First-principles data

Calculations on N-vacancy defect near the interface between Si$_{3}$N$_{4}$ and Si(111) (4.5 Å into the amorphous Si3N4 from interface 1, at a site bonded to 3 Si) with TASK (remark: one site in one model; a metastable level in HSE06; the same calculation in HSE06 missed its lab check) yield a (+1/0) charge transition level above the Si VBM of 0.35 eV.

Calculations on N on Si's site with added H near the interface of SiO2 on Si(001) (model 2) (0.8 Å into the amorphous SiO2 from interface 1) with HSE06 (remark: one site in one model; one charge is only metastable; includes a wider rearrangement of the stack; its rebonding leaves an atom further out short of a bond; its depth differs with its charge; this method missed its lab check) yield a (+2/0) charge transition level above the Si VBM of -0.54 eV and a (+1/0) charge transition level above the Si VBM of -1.17 eV.

Calculations on interstitial H near the Si$_{4}$O$_{5}$N$_{2}$/Si(001) interface (4.3 Å into the amorphous Si4O5N2 from interface 1, bonded to 1 N at charge +1, bonded to 1 Si at charge -1) with HISS (remark: one site in one model; one charge is only metastable; its depth differs with its charge; the same calculation in HSE06 missed its lab check) yield a (+1/0) charge transition level above the Si VBM of 1.87 eV.

Calculations on interstitial H near the HfSiO$_{4}$/Si(001) interface (7.9 Å into the Si from interface 2, the lower (001) face of Si against HfSiO4, bonded to 2 Si at charge +1, bonded to 1 Si at charge -1) with TASK (remark: one site in one model; the same calculation in HSE06 missed its lab check) yield a (+1/-1) charge transition level above the Si VBM of 0.62 eV.